Crystal	System	Theory	Remark	Relative weight of the specified vibration in the band [%]
α-cristobalite SiO2(101) with a single-silanol density of 4.9 nm⁻²	band of the bend of OH bonded to Si (mixed with the Si-O stretch of OH bonded to Si; 2 modes per cell) at the reacting site after the step O-H* + SiH3(NiPr2) → O-SiH3* + HNiPr2, computational cell 1.6 nm² in area	r2SCAN+rVV10	the product may have lower forms	64